Calculated properties

| Compound | Symmetry | Theory | Theoretical density [g cm⁻³] | E<sub>hull</sub> (compound itself excluded from the hull) [meV per atom] | Crystal binding energy relative to isolated atoms [eV/atom] | Electronic DOS g(E<sub>F</sub>) [per eV per atom] |
|---|---|---|---|---|---|---|
| Ti8C3N4 | I4/mmm | r²SCAN | 5.08 | 15 | 6.81 | 0.25 |